Calculated properties

We ran rev-vdW-DF2 on solid Lu(C14H26NO2)3 (C14H26NO2 has SMILES COCCN=C(C=C([O-])C(C)(C)C)C(C)(C)C) (molecular crystal, space group P21/c, Z = 4 in the primitive cell, hypothetical structure based on the Er analogue) and found that its mean Lu-O bond length is 2.266 Å, its mean Lu-N bond length is 2.386 Å, its shortest intermolecular H-H contact is 2.06 Å, its shortest intermolecular O-H contact is 2.46 Å and its shortest intermolecular C-C contact is 3.31 Å.